Within HISS, an interstitial Mo atom in α-Al2O3 (net spin 2 μB at charge +2 and 1 μB at charge +1) (remark: such values missed their lab check) is found to have a Franck–Condon shift d_FC in charge state +2, from the geometry of charge state +1 of 1.17 eV, a Huang–Rhys factor for lattice relaxation after the charge-state change +1 → +2, evaluated in charge state +2 of 13, an effective vibrational energy ħΩ of the charge +2 state along the +2/+1 configuration coordinate of 82 meV, a Franck–Condon shift d_FC in charge state +1, from the geometry of charge state +2 of 1.17 eV, a Huang–Rhys factor for lattice relaxation after the charge-state change +2 → +1, evaluated in charge state +1 of 13 and an effective vibrational energy ħΩ of the charge +1 state along the +2/+1 configuration coordinate of 82 meV. Within DD-r2SCAN, a vacant O site complexed with an Al-on-Si substitution in low quartz (SiO2) (net spin 0 μB at charge +1 and 1 μB at charge 0, in a metastable form at charge 0) (remark: one charge is never the lowest (negative U); such values missed their lab check) is found to have a Franck–Condon shift d_FC in charge state +1, from the geometry of charge state 0 of 1.86 eV and a Franck–Condon shift d_FC in charge state 0, from the geometry of charge state +1 of 2.07 eV. Within DD-r2SCAN, a vacancy of Hf in HfZrO4 in Pc (net spin 0 μB at charge 0 and 1 μB at charge -1) (remark: the same atoms are lower as another defect; a lower electronic state was found; such values missed their lab check) is found to have a Franck–Condon shift d_FC in charge state 0, from the geometry of charge state -1 of 2.49 eV and a Franck–Condon shift d_FC in charge state -1, from the geometry of charge state 0 of 4.21 eV. Within HISS, a vacant C site complexed with a S-on-C substitution in 4H-SiC (on the hexagonal site of C and the quasi-cubic site of C, net spin 0 μB at charge +2 and 1 μB at charge +1) (remark: such values missed their lab check) is found to have a Franck–Condon shift d_FC in charge state +2, from the geometry of charge state +1 of 0.75 eV, a Huang–Rhys factor for lattice relaxation after the charge-state change +1 → +2, evaluated in charge state +2 of 25, an effective vibrational energy ħΩ of the charge +2 state along the +2/+1 configuration coordinate of 27 meV, a Franck–Condon shift d_FC in charge state +1, from the geometry of charge state +2 of 0.88 eV, a Huang–Rhys factor for lattice relaxation after the charge-state change +2 → +1, evaluated in charge state +1 of 25 and an effective vibrational energy ħΩ of the charge +1 state along the +2/+1 configuration coordinate of 33 meV. A Ca-on-Ga substitution in beta-Ga2O3 (on the Ga site with 6 O neighbours at a mean 2.00 Å, net spin 1 μB at charge 0 and 0 μB at charge -1) was studied in HISS (remark: such values missed their lab check), where its Franck–Condon shift d_FC in charge state 0, from the geometry of charge state -1 equals 1.33 eV, its Huang–Rhys factor for lattice relaxation after the charge-state change -1 → 0, evaluated in charge state 0 equals 37, its effective vibrational energy ħΩ of the charge 0 state along the 0/-1 configuration coordinate equals 31 meV, its Franck–Condon shift d_FC in charge state -1, from the geometry of charge state 0 equals 1.52 eV, its Huang–Rhys factor for lattice relaxation after the charge-state change 0 → -1, evaluated in charge state -1 equals 37 and its effective vibrational energy ħΩ of the charge -1 state along the 0/-1 configuration coordinate equals 36 meV. Within r2SCAN, a substitutional N impurity complexed with a substitutional Ge impurity in Si-I (net spin 1 μB at charge 0 and 0 μB at charge -1) (remark: such values missed their lab check) is found to have a Franck–Condon shift d_FC in charge state 0, from the geometry of charge state -1 of 0.26 eV, a Huang–Rhys factor for lattice relaxation after the charge-state change -1 → 0, evaluated in charge state 0 of 15, an effective vibrational energy ħΩ of the charge 0 state along the 0/-1 configuration coordinate of 17 meV, a Franck–Condon shift d_FC in charge state -1, from the geometry of charge state 0 of 0.17 eV, a Huang–Rhys factor for lattice relaxation after the charge-state change 0 → -1, evaluated in charge state -1 of 11 and an effective vibrational energy ħΩ of the charge -1 state along the 0/-1 configuration coordinate of 16 meV. Within HSE06, a Cr-on-Zn substitution in wurtzite ZnO in No. 186 (net spin 2 μB at charge +2 and 3 μB at charge +1) (remark: such values missed their lab check) is found to have a Franck–Condon shift d_FC in charge state +2, from the geometry of charge state +1 of 1.24 eV, a Huang–Rhys factor for lattice relaxation after the charge-state change +1 → +2, evaluated in charge state +2 of 26, an effective vibrational energy ħΩ of the charge +2 state along the +2/+1 configuration coordinate of 44 meV and an effective vibrational energy ħΩ of the charge +1 state along the +2/+1 configuration coordinate of 42 meV. W on Cd's site in wurtzite CdSe in P63mc was studied in DD-RSH-CAM (remark: unreliable, as a larger cell changes the relaxation energy greatly), where its reorganization energy for hole capture by the q = +1 defect equals 0.45 eV. Within DD-r2SCAN, a Cl-on-O substitution in bixbyite Y2O3 (net spin 1 μB at charge 0 and 2 μB at charge -1) (remark: from an extrapolated curve; such values missed their lab check) is found to have a Franck–Condon shift d_FC in charge state -1, from the geometry of charge state 0 of 1.31 eV and a Huang–Rhys factor for lattice relaxation after the charge-state change 0 → -1, evaluated in charge state -1 of 34. A Zn antisite on the Ga site complexed with a W-on-In substitution in InGaZnO4 in No. 10 (with its cations ordered, on the In site with 6 O neighbours at a mean 2.19 Å, net spin 1 μB at charge +1 and 2 μB at charge 0, in a metastable form at charge +1) was studied in HISS (remark: such values missed their lab check), where its Franck–Condon shift d_FC in charge state +1, from the geometry of charge state 0 equals 1.05 eV, its Huang–Rhys factor for lattice relaxation after the charge-state change 0 → +1, evaluated in charge state +1 equals 22, its effective vibrational energy ħΩ of the charge +1 state along the +1/0 configuration coordinate equals 42 meV, its Franck–Condon shift d_FC in charge state 0, from the geometry of charge state +1 equals 1.08 eV, its Huang–Rhys factor for lattice relaxation after the charge-state change +1 → 0, evaluated in charge state 0 equals 24 and its effective vibrational energy ħΩ of the charge 0 state along the +1/0 configuration coordinate equals 41 meV. Within HISS, an interstitial H atom complexed with a vacancy in cubic diamond (C) (net spin 0 μB at charge +1 and 1 μB at charge 0) (remark: may be a broken-symmetry spin state; such values missed their lab check) is found to have a Franck–Condon shift d_FC in charge state +1, from the geometry of charge state 0 of 0.17 eV, a Huang–Rhys factor for lattice relaxation after the charge-state change 0 → +1, evaluated in charge state +1 of 1.6, an effective vibrational energy ħΩ of the charge +1 state along the +1/0 configuration coordinate of 106 meV, a Franck–Condon shift d_FC in charge state 0, from the geometry of charge state +1 of 0.20 eV, a Huang–Rhys factor for lattice relaxation after the charge-state change +1 → 0, evaluated in charge state 0 of 1.7 and an effective vibrational energy ħΩ of the charge 0 state along the +1/0 configuration coordinate of 115 meV. Within DD-r2SCAN, a Re-on-Al substitution in wurtzite AlN (net spin 1 μB at charge -1 and 0 μB at charge -2, in a metastable form at charge -1) (remark: a lower electronic state was found; such values missed their lab check) is found to have a Franck–Condon shift d_FC in charge state -1, from the geometry of charge state -2 of 0.96 eV, a Huang–Rhys factor for lattice relaxation after the charge-state change -2 → -1, evaluated in charge state -1 of 35, an effective vibrational energy ħΩ of the charge -1 state along the -1/-2 configuration coordinate of 23 meV, a Franck–Condon shift d_FC in charge state -2, from the geometry of charge state -1 of 1.02 eV, a Huang–Rhys factor for lattice relaxation after the charge-state change -1 → -2, evaluated in charge state -2 of 35 and an effective vibrational energy ħΩ of the charge -2 state along the -1/-2 configuration coordinate of 25 meV. Within DD-r2SCAN, a Se-on-O substitution in monoclinic ZrO2 in No. 14 (on the O site with 3 Zr neighbours at a mean 2.09 Å, net spin 1 μB at charge +3 and 0 μB at charge +2) (remark: it has rearranged away from the named sites; one charge is never the lowest (negative U); such values missed their lab check) is found to have a Franck–Condon shift d_FC in charge state +3, from the geometry of charge state +2 of 0.98 eV, a Huang–Rhys factor for lattice relaxation after the charge-state change +2 → +3, evaluated in charge state +3 of 25, an effective vibrational energy ħΩ of the charge +3 state along the +3/+2 configuration coordinate of 33 meV, a Franck–Condon shift d_FC in charge state +2, from the geometry of charge state +3 of 1.07 eV, a Huang–Rhys factor for lattice relaxation after the charge-state change +3 → +2, evaluated in charge state +2 of 28 and an effective vibrational energy ħΩ of the charge +2 state along the +3/+2 configuration coordinate of 33 meV. Within HISS, an Al-on-Ti substitution in rutile TiO2 (net spin 2 μB at charge +1 and 1 μB at charge 0) (remark: depends on the cell's size; from an extrapolated curve; such values missed their lab check) is found to have a Franck–Condon shift d_FC in charge state +1, from the geometry of charge state 0 of 1.53 eV and a Huang–Rhys factor for lattice relaxation after the charge-state change 0 → +1, evaluated in charge state +1 of 39. Within HISS, a vacant N site complexed with an O-on-N substitution in beta-Si3N4 (on the N site with 3 Si neighbours at a mean 1.73 Å and the N site with 3 Si neighbours at a mean 1.74 Å, net spin 0 μB at charge -2 and 1 μB at charge -3) (remark: such values missed their lab check) is found to have a Franck–Condon shift d_FC in charge state -2, from the geometry of charge state -3 of 1.08 eV, a Huang–Rhys factor for lattice relaxation after the charge-state change -3 → -2, evaluated in charge state -2 of 21, an effective vibrational energy ħΩ of the charge -2 state along the -2/-3 configuration coordinate of 44 meV, a Franck–Condon shift d_FC in charge state -3, from the geometry of charge state -2 of 1.01 eV, a Huang–Rhys factor for lattice relaxation after the charge-state change -2 → -3, evaluated in charge state -3 of 20 and an effective vibrational energy ħΩ of the charge -3 state along the -2/-3 configuration coordinate of 43 meV. An Os-on-Ga substitution in zinc blende GaP (net spin 1 μB at charge 0 and 2 μB at charge -1) was studied in r2SCAN (remark: the spin is unsure; such values missed their lab check), where its Franck–Condon shift d_FC in charge state 0, from the geometry of charge state -1 equals 0.16 eV, its Huang–Rhys factor for lattice relaxation after the charge-state change -1 → 0, evaluated in charge state 0 equals 8.4, its effective vibrational energy ħΩ of the charge 0 state along the 0/-1 configuration coordinate equals 17 meV, its Franck–Condon shift d_FC in charge state -1, from the geometry of charge state 0 equals 0.16 eV, its Huang–Rhys factor for lattice relaxation after the charge-state change 0 → -1, evaluated in charge state -1 equals 8.2 and its effective vibrational energy ħΩ of the charge -1 state along the 0/-1 configuration coordinate equals 17 meV. Within r2SCAN, interstitial O in B1 MgO (net spin 1 μB at charge -1 and 0 μB at charge -2) (remark: one charge is never the lowest (negative U); such values missed their lab check) is found to have a Franck–Condon shift d_FC in charge state -1, from the geometry of charge state -2 of 2.10 eV and a Franck–Condon shift d_FC in charge state -2, from the geometry of charge state -1 of 2.56 eV. A Mg-on-Ge substitution in α-quartz GeO2 in No. 152 (net spin 4 μB at charge +2 and 3 μB at charge +1, in a metastable form at charge +2 and +1) was studied in HSE06 (remark: the same atoms are lower as another defect; such values missed their lab check), where its Franck–Condon shift d_FC in charge state +2, from the geometry of charge state +1 equals 1.03 eV, its Huang–Rhys factor for lattice relaxation after the charge-state change +1 → +2, evaluated in charge state +2 equals 34, its effective vibrational energy ħΩ of the charge +2 state along the +2/+1 configuration coordinate equals 24 meV, its Franck–Condon shift d_FC in charge state +1, from the geometry of charge state +2 equals 0.94 eV, its Huang–Rhys factor for lattice relaxation after the charge-state change +2 → +1, evaluated in charge state +1 equals 26 and its effective vibrational energy ħΩ of the charge +1 state along the +2/+1 configuration coordinate equals 28 meV. Within HSE06, an interstitial Li atom complexed with a Sr-on-Hf substitution in baddeleyite-type HfO2 (net spin 1 μB at charge 0 and 0 μB at charge -1, in a metastable form at charge -1) (remark: one charge is never the lowest (negative U); from an extrapolated curve; such values missed their lab check) is found to have a Franck–Condon shift d_FC in charge state 0, from the geometry of charge state -1 of 1.31 eV and a Huang–Rhys factor for lattice relaxation after the charge-state change -1 → 0, evaluated in charge state 0 of 49. A vanadium-on-Si substitution in sinoite (Si2N2O) (net spin 0 μB at charge +1 and 1 μB at charge 0) was studied in HSE06 (remark: such values missed their lab check), where its Franck–Condon shift d_FC in charge state +1, from the geometry of charge state 0 equals 0.89 eV, its Huang–Rhys factor for lattice relaxation after the charge-state change 0 → +1, evaluated in charge state +1 equals 14, its effective vibrational energy ħΩ of the charge +1 state along the +1/0 configuration coordinate equals 55 meV, its Franck–Condon shift d_FC in charge state 0, from the geometry of charge state +1 equals 0.91 eV, its Huang–Rhys factor for lattice relaxation after the charge-state change +1 → 0, evaluated in charge state 0 equals 14 and its effective vibrational energy ħΩ of the charge 0 state along the +1/0 configuration coordinate equals 54 meV. Al on B's site in h-BN in P63/mmc (net spin 0 μB at charge 0 and 1 μB at charge -1) was studied in HISS (remark: one charge is never the lowest (negative U); such values missed their lab check), where its Franck–Condon shift d_FC in charge state 0, from the geometry of charge state -1 equals 2.12 eV. An interstitial O atom complexed with a substitutional N impurity in Ge-I (net spin 0 μB at charge +1 and 1 μB at charge 0) was studied in r2SCAN (remark: depends on the cell's size; such values missed their lab check), where its Franck–Condon shift d_FC in charge state +1, from the geometry of charge state 0 equals 0.29 eV, its Huang–Rhys factor for lattice relaxation after the charge-state change 0 → +1, evaluated in charge state +1 equals 16, its effective vibrational energy ħΩ of the charge +1 state along the +1/0 configuration coordinate equals 18 meV, its Franck–Condon shift d_FC in charge state 0, from the geometry of charge state +1 equals 0.12 eV, its Huang–Rhys factor for lattice relaxation after the charge-state change +1 → 0, evaluated in charge state 0 equals 12 and its effective vibrational energy ħΩ of the charge 0 state along the +1/0 configuration coordinate equals 11 meV. Within DD-RSH-CAM, an O-on-Ge substitution in zinc blende GeSi (remark: a less sure level; unreliable, as a larger cell changes the relaxation energy greatly) is found to have a reorganisation energy λ for electron capture by a centre of charge 0 of 0.15 eV. Within DD-r2SCAN, a vacant In site complexed with a Ga-on-In substitution in bixbyite In2O3 (on the In site with 6 O neighbours at a mean 2.19 Å and the In site with 6 O neighbours at a mean 2.19 Å, net spin 1 μB at charge 0 and 0 μB at charge -1) (remark: such values missed their lab check) is found to have a Franck–Condon shift d_FC in charge state 0, from the geometry of charge state -1 of 1.49 eV, a Huang–Rhys factor for lattice relaxation after the charge-state change -1 → 0, evaluated in charge state 0 of 42, an effective vibrational energy ħΩ of the charge 0 state along the 0/-1 configuration coordinate of 33 meV, a Franck–Condon shift d_FC in charge state -1, from the geometry of charge state 0 of 1.54 eV, a Huang–Rhys factor for lattice relaxation after the charge-state change 0 → -1, evaluated in charge state -1 of 44 and an effective vibrational energy ħΩ of the charge -1 state along the 0/-1 configuration coordinate of 32 meV. A vacant As site complexed with a Se-on-As substitution in zinc blende GaAs (net spin 1 μB at charge +1 and 0 μB at charge 0) was studied in r2SCAN (remark: one charge is never the lowest (negative U); such values missed their lab check), where its Franck–Condon shift d_FC in charge state 0, from the geometry of charge state +1 equals 0.32 eV. Within DD-r2SCAN, Li on Ga's site next to Sc on Ga's site in wurtzite GaN in P63mc (net spin 1 μB at charge -1 and 0 μB at charge -2) (remark: such values missed their lab check) is found to have a Franck–Condon shift d_FC in charge state -1, from the geometry of charge state -2 of 0.63 eV, a Huang–Rhys factor for lattice relaxation after the charge-state change -2 → -1, evaluated in charge state -1 of 15, an effective vibrational energy ħΩ of the charge -1 state along the -1/-2 configuration coordinate of 37 meV, a Franck–Condon shift d_FC in charge state -2, from the geometry of charge state -1 of 0.81 eV, a Huang–Rhys factor for lattice relaxation after the charge-state change -1 → -2, evaluated in charge state -2 of 17 and an effective vibrational energy ħΩ of the charge -2 state along the -1/-2 configuration coordinate of 44 meV. C on O's site in hexagonal La2O3 in P-3m1 (net spin 0 μB at charge +6 and 1 μB at charge +5, in a metastable form at charge +5) was studied in HISS (remark: it has rearranged away from the named sites; one charge is never the lowest (negative U); an unsure charge correction; such values missed their lab check), where its Franck–Condon shift d_FC in charge state +6, from the geometry of charge state +5 equals 1.20 eV and its Franck–Condon shift d_FC in charge state +5, from the geometry of charge state +6 equals 1.24 eV. Interstitial H in zinc-blende ZnSe in F-43m (net spin 0 μB at charge +1 and 1 μB at charge 0) was studied in r2SCAN (remark: a lower electronic state was found; one charge is never the lowest (negative U); such values missed their lab check), where its Franck–Condon shift d_FC in charge state +1, from the geometry of charge state 0 equals 2.42 eV. Within HSE06, Ni on Zn's site in zinc-blende ZnS in F-43m (net spin 2 μB at charge 0 and 1 μB at charge -1) (remark: such values missed their lab check) is found to have a Franck–Condon shift d_FC in charge state 0, from the geometry of charge state -1 of 0.26 eV, a Huang–Rhys factor for lattice relaxation after the charge-state change -1 → 0, evaluated in charge state 0 of 11, an effective vibrational energy ħΩ of the charge 0 state along the 0/-1 configuration coordinate of 20 meV, a Franck–Condon shift d_FC in charge state -1, from the geometry of charge state 0 of 0.25 eV, a Huang–Rhys factor for lattice relaxation after the charge-state change 0 → -1, evaluated in charge state -1 of 10 and an effective vibrational energy ħΩ of the charge -1 state along the 0/-1 configuration coordinate of 20 meV. Within r2SCAN+rVV10 with HSE06 band edges, C on Te's site in trigonal Te in P3121 (remark: an unsure finite-size correction; a charge may not be stable; unreliable, as a larger cell changes the relaxation energy greatly; this method missed its lab check on levels) is found to have a reorganization energy for hole capture by the q = -2 defect of 0.14 eV. Within HSE06, a Zn-on-Sn substitution in cassiterite (SnO2) (net spin 2 μB at charge 0 and 1 μB at charge -1) (remark: the same atoms are lower as another defect; such values missed their lab check) is found to have a Franck–Condon shift d_FC in charge state 0, from the geometry of charge state -1 of 0.94 eV, a Huang–Rhys factor for lattice relaxation after the charge-state change -1 → 0, evaluated in charge state 0 of 29, an effective vibrational energy ħΩ of the charge 0 state along the 0/-1 configuration coordinate of 26 meV, a Franck–Condon shift d_FC in charge state -1, from the geometry of charge state 0 of 1.30 eV, a Huang–Rhys factor for lattice relaxation after the charge-state change 0 → -1, evaluated in charge state -1 of 38 and an effective vibrational energy ħΩ of the charge -1 state along the 0/-1 configuration coordinate of 30 meV.